Calculated properties

[HSE06] BaCoSiO6 (P312) (remark: not the ground state): mean electron mass = 1.50 m_e
[PBEsol] AuBiF4 (I4_1/amd): mean electron mass = 1.72 m_e
[r²SCAN] BaAu2SiS3Se (P1): mean electron mass = 0.32 m_e
[r²SCAN] SnPb2SiO8 (C2/m): mean electron mass = 0.16 m_e
[optB88-vdW] Cs2PoI6 (I4/m): mean electron mass = 0.28 m_e
[r²SCAN] Ag2LiAsTeSe3 (P1): mean electron mass = 0.16 m_e
[WC] AgTlTe (P4/nmm): mean electron mass = 0.15 m_e
[r2SCAN+D3(BJ)-ATM] As3PS6 (P2_1): mean electron mass = 1.35 m_e
[r²SCAN] Rb2CdSnCl6 (R-3): mean electron mass = 0.39 m_e
[SCAN+rVV10] Ba2YAlO5 (Imma): mean electron mass = 0.59 m_e
[r²SCAN] GeB2Se4 (I422): mean electron mass = 0.24 m_e
[mBJ] Pb3MgS3Se (R3m): mean electron mass = 0.34 m_e